Crystal & Symmetry & Case & Functional & Result \\
\hline
Mn₂CoSi & F4̄3m, cubic & on the lattice of Mn2RuSi & HSE & lowest zone-centre optic mode frequency (negative when imaginary) 132.4 cm-1 \\
HPbSI & C2/m & - & rVV10 & mean atomic volume 26.6 A^3/atom \\
MoRhAl & Imm2, orthorhombic & on the lattice of MoRhCu & r²SCAN & mean density of states in a window of roughly ±0.2 eV centred on EF 0.594 states/eV per atom; Fermi-surface average of vF 4.230 10⁵ m/s; Drude plasma energy ħω_p averaged over directions 5.068 eV; ρ × λ (directional average) 9.676 10⁻¹⁶ Ω m² \\
CsPbBr₂Cl & Cmc2₁, orthorhombic & - & GGA-PBEsol & direction-averaged hole mass mh (harmonic mean) 0.568 mₑ; shear modulus (VRH average) 6.97 GPa; Young's modulus (Voigt–Reuss–Hill average) 18.39 GPa; maximum zone-centre phonon frequency ω_max of the modelled cell 158.7 cm-1; energy relative to the composition-weighted average of CsPbBr₃ and CsPbCl₃ in their Cmcm forms 5.561 meV per atom; Poisson's ratio (Hill) 0.320 \\
YGaSe3 & R3m & - & rev-vdW-DF2 & shear modulus (VRH average) 21.85 GPa; Young's modulus (Voigt–Reuss–Hill average) 54.39 GPa; second-order elastic constant C11 84.05 GPa; second-order elastic constant C12 25.13 GPa; second-order elastic constant C13 15.93 GPa \\
CsO & Cmce & - & GGA-PBEsol & static εr 9.4 \\
ZrNbN2 & P-6 & - & WC & mean density of states in a window of roughly ±0.4 eV centred on EF 0.428 states/eV per atom \\
Ba₃Ti₂S₆ & I4/mmm, tetragonal & - & PBEsol+DMFT & largest paramagnetic-state d-shell local moment at long times 0.498 μ_B; largest instantaneous d-shell moment m_inst 1.561 μ_B; quasiparticle mass enhancement 1.464 \\
chalcopyrite MgSiAs₂ & - & -3% biaxial strain in the (001) plane & r2SCAN+D3(BJ) & total energy per atom referenced to zero strain 10.62 meV per atom; mean in-plane stress (negative in compression) -2.539 GPa \\
HfB & Cmcm, orthorhombic & - & HSE03 & mean density of states in a window of roughly ±0.2 eV centred on EF 0.355 states/eV per atom; Fermi-surface average of vF 6.056 10⁵ m/s \\
TiMo2TaSi4 & Pmm2 & - & GGA-PBEsol & elastic Debye temperature θD 400.2 K \\
RbTaN₂ & R3̄m, rhombohedral & - & SevenNet-0 (machine-learned potential) & mean atomic volume 15.0 A^3/atom \\